First-principles data

r2SCAN+rVV10 run on FeHo6Sb2 (P-62m, hexagonal) finished: field gradient Vzz (Fe) = -0.75 ×10²¹ V/m², field gradient's asymmetry (Fe) = 0.00, field gradient Vzz (Sb) = -2.10 ×10²¹ V/m², field gradient's asymmetry (Sb) = 0.00, quadrupole coupling size (Sb) = 27.6 MHz, highest NQR line (Sb) = 8.27 MHz
r2SCAN run on RhAl5 (Pmma) finished: states at the Fermi level = 0.23 per eV per atom
r2SCAN run on Mg2Cu7Al12 (P-6) finished: nearest neighbours (Cu–Al) = 2.45 Å, nearest neighbours (Mg–Cu) = 2.85 Å
r2SCAN+U run on MoY2O5 (Pnma, orthorhombic) finished: bulk modulus = 199 GPa
r2SCAN run on Ca2Cu3In (Fmmm) finished: interband ε2 (0.5 eV) = 44, interband ε2 (0.75 eV) = 24, interband ε2 (1 eV) = 19, interband ε2 (1.25 eV) = 28, interband ε2 (1.5 eV) = 14, interband ε2 (2 eV) = 6.2
r2SCAN run on Zn11Co2 (I-43m, cubic) finished: mean Bader charge (Co) = -0.32 e, mean Bader charge (Zn) = 0.06 e
r2SCAN run on ScZr2Ni4Ge4 (Immm) finished: states at the Fermi level = 0.55 per eV per atom
r2SCAN run on Al5Mn2 (C2/m, monoclinic) finished: nearest neighbours (Mn–Al) = 2.65 Å
r2SCAN run on Ca3Pd8Cu (R3m) finished: states at the Fermi level = 0.54 per eV per atom
r2SCAN+rVV10 run on Y2GeSb (Cmcm, orthorhombic) finished: permittivity at 633 nm (ε1) = 8.8, permittivity at 633 nm (ε2) = 13
r2SCAN run on NpLa2TlO8 (P2/m, monoclinic) finished: field gradient Vzz (Np) = 62.3 ×10²¹ V/m², field gradient's asymmetry (Np) = 0.02
r2SCAN run on RuSrBaO4 (I4mm, tetragonal) finished: Curie Weiss temperature = 370 K